r²SCAN run on tetragonal NbAs [I4₁md], +2.4% biaxial strain in the (100) plane finished: minimum optical phonon frequency ω_min at the Γ point (imaginary modes negative) = 140.6 cm^-1
SevenNet-0 (machine-learned potential) run on orthorhombic ordered MgS₀.₂₅Se₀.₇₅ [Pmmm] finished: minimum optical phonon frequency ω_min at the Γ point (imaginary modes negative) = 79.10 cm^-1
HSE06+D3(BJ) run on VOCl2Br [C2/m] finished: minimum optical phonon frequency ω_min at the Γ point (imaginary modes negative) = -544.5 cm^-1
r²SCAN run on hexagonal AuAgNa₂Se₂ [P6̄m2] finished: minimum optical phonon frequency ω_min at the Γ point (imaginary modes negative) = 32.92 cm^-1
HSE run on rhombohedral TlCs₃F₄ [R3m], +2% biaxial strain in the (0001) plane finished: minimum optical phonon frequency ω_min at the Γ point (imaginary modes negative) = 36.86 cm^-1
r²SCAN run on rhombohedral Ag₂ScNaCl₆ [R3], +1.5% biaxial strain in the (0001) plane finished: minimum optical phonon frequency ω_min at the Γ point (imaginary modes negative) = 31.81 cm^-1, direction-averaged optical dielectric constant = 3.401, long-wavelength index of refraction (isotropic average) = 1.844, birefringence Δn (ne − no) = -0.053
GGA-PBEsol run on tetragonal Ga₂Mn₄VTa [I4/mmm] (remark: doubtful) finished: minimum optical phonon frequency ω_min at the Γ point (imaginary modes negative) = 122.3 cm^-1
GGA-PBEsol run on monoclinic La₆As₂SbBi₃ [C2/m], at 6 GPa finished: minimum optical phonon frequency ω_min at the Γ point (imaginary modes negative) = 43.81 cm^-1
AM05 run on L12 Pd₃Ti, +3% uniaxial strain along [111] finished: minimum optical phonon frequency ω_min at the Γ point (imaginary modes negative) = 126.5 cm^-1
rev-vdW-DF2 run on 3R-MoSe2 [R3m], -0.75% uniaxial strain along [11-20] finished: minimum optical phonon frequency ω_min at the Γ point (imaginary modes negative) = 165.1 cm^-1
r²SCAN run on orthorhombic ordered AlP₀.₆As₀.₄ [Imm2], at 1 GPa finished: minimum optical phonon frequency ω_min at the Γ point (imaginary modes negative) = 85.90 cm^-1, mean κ_lat (T = 300 K) = 46.47 W/(m K), isotopically pure lattice thermal conductivity κ_pure at 300 K, averaged over x, y and z = 46.47 W/(m K)
GGA-PBEsol run on HfZrN [P3m1] finished: minimum optical phonon frequency ω_min at the Γ point (imaginary modes negative) = 131.6 cm^-1, ab-plane electron-phonon resistivity at 300 K = 58.75 μΩ cm, phonon-limited electrical resistivity ρc at 300 K = 49.92 μΩ cm, electron-phonon interaction constant lambda = 0.791, 300 K electron mean free path = 2.122 nm